Zr12TaIn3 (P4/mmm) by r²SCAN => partial DOS of Zr 4d states at E_F per eV and Zr atom 0.92, partial DOS of Ta 5d states at E_F per eV and Ta atom 1.05, partial DOS of In 5s states at E_F per eV and In atom 0.025, partial DOS of In 5p states at E_F per eV and In atom 0.27
NaCo2InF8 (Cmmm) by r2SCAN+U => conduction-band effective mass 0.60 m₀